With r2SCAN+SOC, we obtain for Sr3WO6 (Cc) a spin splitting ΔEVB of 5 meV, a valence-band spin-splitting coefficient α of 0.06 eV Å, a conduction-band spin splitting of 0.00 meV and a conduction band spin splitting parameter αc of 0.06 eV Å.

With r2SCAN+SOC, we obtain for Na2Sc2ZrSe6 (C2/m) a spin splitting ΔEVB of 0.00 meV, a valence-band spin-splitting coefficient α of 0.00 eV Å, a conduction-band spin splitting of 0.00 meV and a conduction band spin splitting parameter αc of 0.00 eV Å.

With r2SCAN+SOC, we obtain for HfSiTe4 (Cmc21) a spin splitting ΔEVB of 11 meV, a valence-band spin-splitting coefficient α of 0.27 eV Å and a conduction-band spin splitting of 4 meV.

Calculations on Ga6GeTe10 (C2) with r2SCAN+SOC yield a spin splitting ΔEVB of 110 meV, a valence-band spin-splitting coefficient α of 0.41 eV Å and a conduction-band spin splitting of 73 meV.

Calculations on CsKCN2 (Cm) with r2SCAN+SOC yield a spin splitting ΔEVB of 0.00 meV and a conduction-band spin splitting of 0.00 meV.

With r2SCAN+SOC, we obtain for HgAlTeBr (P3m1) a spin splitting ΔEVB of 19 meV, a conduction-band spin splitting of 60 meV and a conduction band spin splitting parameter αc of 0.50 eV Å.

With r2SCAN+SOC, we obtain for Li8CeO6 (R-3) a spin splitting ΔEVB of 0.00 meV, a valence-band spin-splitting coefficient α of 0.00 eV Å, a conduction-band spin splitting of 0.00 meV and a conduction band spin splitting parameter αc of 0.00 eV Å.

With r2SCAN+SOC, we obtain for LiHfF5 (C2/c) a spin splitting ΔEVB of 0.00 meV, a valence-band spin-splitting coefficient α of 0.00 eV Å, a conduction-band spin splitting of 0.00 meV and a conduction band spin splitting parameter αc of 0.00 eV Å.

With r2SCAN+SOC, we obtain for KSbBr2F4 (P42/m) a spin splitting ΔEVB of 0.00 meV, a valence-band spin-splitting coefficient α of 0.00 eV Å, a conduction-band spin splitting of 0.00 meV and a conduction band spin splitting parameter αc of 0.00 eV Å.

Calculations on SrSeO3 (P21/c) with r2SCAN+SOC yield a spin splitting ΔEVB of 0.00 meV, a valence-band spin-splitting coefficient α of 0.00 eV Å, a conduction-band spin splitting of 0.00 meV and a conduction band spin splitting parameter αc of 0.00 eV Å.

Calculations on CaTaSbO6 (P-31c) with r2SCAN+SOC yield a spin splitting ΔEVB of 0.00 meV, a valence-band spin-splitting coefficient α of 0.00 eV Å, a conduction-band spin splitting of 0.00 meV and a conduction band spin splitting parameter αc of 0.00 eV Å.

With r2SCAN+SOC, we obtain for CaMgMo2O8 (I-4m2) a spin splitting ΔEVB of 0.00 meV and a conduction-band spin splitting of 0.00 meV.